DFT results

Within HISS+SOC, HfSb2 (P4/nmm, #129) is found to have a density of states within about 0.2 eV of the Fermi level of 0.273 states/eV per atom.
Within r²SCAN+D3(BJ), Zr2TiNb6 (Fmmm, #69) is found to have a density of states within about 0.2 eV of the Fermi level of 1.489 states/eV per atom.
Within LDA, RhPt (P4/nmm, #129) is found to have a density of states within about 0.2 eV of the Fermi level of 1.598 states/eV per atom and a mean Fermi velocity of 3.548 10⁵ m/s.
Within HSE, TiMoSi3C5 (P3m1, #156) (+2% (0001) biaxial strain, out-of-plane dimension fixed) is found to have a density of states within about 0.2 eV of the Fermi level of 0.209 states/eV per atom.
Within SCAN, A15 Mo3Ir (at 7.5 gigapascals) is found to have a density of states within about 0.2 eV of the Fermi level of 0.942 states/eV per atom.
Within WC, Ti2GaAl (Fm-3m, #225) (at the lattice parameters of Sc2GaAl) is found to have a density of states within about 0.2 eV of the Fermi level of 1.589 states/eV per atom, a mean Fermi velocity of 2.296 10⁵ m/s, a spin polarisation near the Fermi level of 4.02 % and a largest spin moment on one atom of 0.163 μB.
Within r²SCAN, CaPd2PSb (I4mm, #107) is found to have a density of states within about 0.2 eV of the Fermi level of 0.358 states/eV per atom, a Drude plasma energy (mean over directions) of 4.817 eV, a Drude plasma energy (in the basal plane) of 4.401 eV, a Drude plasma energy (along c) of 5.556 eV, a resistivity times mean free path, ρλ (mean over directions) of 15.20 10⁻¹⁶ Ω m² and a resistivity times mean free path, ρλ (in the basal plane) of 17.61 10⁻¹⁶ Ω m².
Ti3S2Se4 (P-3m1, #164) was studied in LDA, where its density of states within about 0.2 eV of the Fermi level equals 0.318 states/eV per atom.